{"compound": "ordered Cd0.5Zn0.5SnO2", "space_group": "Imm2", "system": "at 3 GPa", "method": "rev-vdW-DF2", "remark": "doubtful", "hole effective mass mh* harmonically averaged over directions [m₀]": 0.367}
{"compound": "β-silicon nitride", "system": "+0.75% uniaxial strain along [0001]", "method": "DFT (PBEsol)", "hole effective mass mh* harmonically averaged over directions [m₀]": 0.991, "strain energy [meV/atom]": 0.841, "uniaxial stress (tension positive) [GPa]": 3.612}
{"compound": "wurtzite aluminum antimonide", "expt.": "AlSb (F-43m): hole mass = 0.4 m_e (mean value)", "method": "DFT (PBE)", "hole effective mass mh* harmonically averaged over directions [m₀]": 0.194}
{"compound": "ordered In0.5Al0.5N", "space_group": "P3m1", "system": "+0.75% uniaxial strain along [1-100]", "method": "PBE+D3(BJ)", "hole effective mass mh* harmonically averaged over directions [m₀]": 0.443, "strain energy [meV/atom]": 0.473, "uniaxial stress (tension positive) [GPa]": 1.539}
{"compound": "ScGe2SbTe5", "space_group": "P3m1", "method": "GLLB-SC", "hole effective mass mh* harmonically averaged over directions [m₀]": 0.170}
{"compound": "ordered ZnSe0.6Te0.4", "space_group": "Imm2", "system": "-1% uniaxial strain along [001]", "method": "DFT (r2SCAN)", "hole effective mass mh* harmonically averaged over directions [m₀]": 0.407, "strain energy [meV/atom]": 0.410, "uniaxial stress (tension positive) [GPa]": -0.491}
{"compound": "Ga3Al3As5Sb", "space_group": "Cm", "method": "RPBE", "hole effective mass mh* harmonically averaged over directions [m₀]": 0.165}
{"compound": "lanthanum fluoride", "space_group": "Pnma", "method": "DFT (PBEsol)", "remark": "doubtful: the result may have an error that comes from the set-up or the analysis", "hole effective mass mh* harmonically averaged over directions [m₀]": 7.321}
{"compound": "KAgO", "space_group": "I4/mmm", "method": "DFT (PBEsol)", "hole effective mass mh* harmonically averaged over directions [m₀]": 2.998}
{"compound": "cubic barium titanate", "space_group": "Pm-3m", "method": "DFT (PBE)", "remark": "doubtful", "hole effective mass mh* harmonically averaged over directions [m₀]": 1.123}
{"compound": "ordered Ge0.5Si0.5O2", "space_group": "Fmmm", "system": "at 4 GPa", "method": "DFT (LDA)", "remark": "doubtful", "hole effective mass mh* harmonically averaged over directions [m₀]": 1.682}
{"compound": "Sr3Ti2SnO9", "space_group": "P4/mmm", "system": "+4.5% biaxial strain in the (001) plane", "method": "DFT (r2SCAN)", "remark": "doubtful", "hole effective mass mh* harmonically averaged over directions [m₀]": 1.286}
{"compound": "Pb3ZrTi2O9", "space_group": "Pm", "method": "DFT (PBE)", "remark": "doubtful", "hole effective mass mh* harmonically averaged over directions [m₀]": 0.498}
{"compound": "ScHO2", "space_group": "Cmc21", "method": "r2SCAN+D3(BJ)", "remark": "doubtful", "hole effective mass mh* harmonically averaged over directions [m₀]": 1.089}
{"compound": "Nb2HfO6", "space_group": "P42/mnm", "method": "DFT (r2SCAN)", "remark": "doubtful", "hole effective mass mh* harmonically averaged over directions [m₀]": 1.382}
{"compound": "anti-Ruddlesden–Popper Ca4As2O", "space_group": "I4/mmm", "method": "DFT (PBE)", "hole effective mass mh* harmonically averaged over directions [m₀]": 0.333}
{"compound": "MgHgIn4S8", "space_group": "F-43m", "system": "+3% biaxial strain in the (110) plane", "method": "DFT (r2SCAN)", "hole effective mass mh* harmonically averaged over directions [m₀]": 0.985, "strain energy [meV/atom]": 15.77, "mean in-plane stress (negative in compression) [GPa]": 3.568}
{"compound": "spinel cadmium indate", "space_group": "Fd-3m", "method": "DFT (LDA)", "hole effective mass mh* harmonically averaged over directions [m₀]": 1.671}
{"compound": "Tl2PbO3", "space_group": "Cmcm", "method": "DFT (r2SCAN)", "hole effective mass mh* harmonically averaged over directions [m₀]": 0.295}
{"compound": "HfSnSeS3", "system": "two-dimensional (2D) nanosheet, +1.6% uniaxial strain in its plane, at right angles to a shortest lattice vector, other dimensions held", "method": "DFT (PBE)", "remark": "doubtful: the gap is so narrow that the bands may be inverted", "hole effective mass mh* harmonically averaged over directions [m₀]": 0.328}
{"compound": "Sc3AlO6", "space_group": "R3", "method": "DFT (LDA)", "remark": "doubtful", "hole effective mass mh* harmonically averaged over directions [m₀]": 1.312}
{"compound": "SrPbHfTiO6", "space_group": "Pmmm", "method": "DFT (PBEsol)", "hole effective mass mh* harmonically averaged over directions [m₀]": 0.486}
{"compound": "w-aluminum nitride", "system": "+1% uniaxial strain along [0001]", "method": "PBE+D2", "hole effective mass mh* harmonically averaged over directions [m₀]": 0.746, "strain energy [meV/atom]": 1.122, "uniaxial stress (tension positive) [GPa]": 3.502}
{"compound": "ordered CdS0.5Se0.5", "space_group": "Cm", "system": "+1.5% shear strain between [100] and [010]", "method": "DFT (PBE)", "hole effective mass mh* harmonically averaged over directions [m₀]": 0.257, "strain energy [meV/atom]": 0.277, "τ_shear [GPa]": 0.212}
{"compound": "Na2HgO2", "space_group": "I4/mmm", "system": "+0.8% biaxial strain in the (001) plane", "method": "DFT (LDA)", "remark": "doubtful", "hole effective mass mh* harmonically averaged over directions [m₀]": 1.709}
{"compound": "ordered Sc0.5Ga0.25Al0.25N", "space_group": "Imm2", "method": "DFT (r2SCAN)", "hole effective mass mh* harmonically averaged over directions [m₀]": 0.368}
{"compound": "TaNbO5", "space_group": "Cm", "system": "-2.25% biaxial strain in the (001) plane, other dimensions held", "method": "DFT (PBE)", "hole effective mass mh* harmonically averaged over directions [m₀]": 1.281, "strain energy [meV/atom]": 17.12, "mean in-plane stress (negative in compression) [GPa]": -6.628}
{"compound": "Ga3PAs2", "space_group": "P3m1", "system": "-3% uniaxial strain along [1-100]", "method": "optB88-vdW", "hole effective mass mh* harmonically averaged over directions [m₀]": 0.146}
{"compound": "Ti3GeO8", "space_group": "Pm", "system": "-1% uniaxial strain along [010]", "method": "DFT (PBEsol)", "remark": "doubtful", "hole effective mass mh* harmonically averaged over directions [m₀]": 6.212}
{"compound": "InBN2", "space_group": "R-3m", "method": "DFT (PBE)", "hole effective mass mh* harmonically averaged over directions [m₀]": 0.482}
{"compound": "ZnZrI6", "space_group": "R3", "method": "DFT (LDA)", "hole effective mass mh* harmonically averaged over directions [m₀]": 0.498}
{"compound": "ordered W0.5Mo0.5SeTe", "space_group": "P-6m2", "method": "PBEsol+D3(BJ)", "hole effective mass mh* harmonically averaged over directions [m₀]": 0.582}